DFT results

formula & space group & system & theory & remark & result & experimental value \\
\hline
Bi3SSbSeTe4 & - & two-dimensional (2D) nanosheet & DFT (LDA) & doubtful & electron affinity 4.5 eV & - \\
AsInPd5 & No. 123 & neutral Pd-on-As antisite, 28-atom cell & DFT-PBEsol & doubtful & density of states within about 0.4 eV of the Fermi level 0.466 states/eV per atom & - \\
AlN7Sc4Y2 & No. 12 & - & DFT-PBEsol & doubtful: it includes the strain energy of another functional's geometry & energy of mixing from Y3Sc4N7 and Al3Sc4N7 in the C2/m structure 60.67 meV/atom & - \\
BiSb3Se3Te3 & No. 8 & - & PBE+D3(BJ) & - & mean spacing of the layers 9.709 Å & - \\
(010) AuCuSn2 surface & No. 58 & 3.6 Å film & DFT (LDA) & - & calculated band gap 0.0 eV & - \\
Ni & Fm-3m & Au substituting for Ni, 1 in 27 & DFT (LDA) & - & density of states within about 0.4 eV of the Fermi level 1.508 states/eV per atom; spin polarisation near the Fermi level -62.56 %; largest spin moment on one atom 0.665 μB & - \\
rutile tin dioxide & No. 136 & - & DFT-r2SCAN & - & calculated band gap 1.8 eV & band gap 3.6 eV (tetragonal) \\
Ga4Ti2Y & No. 139 & Al replacing Ga, 1 in 16 & DFT (LDA) & - & substitution energy 0.3 eV & - \\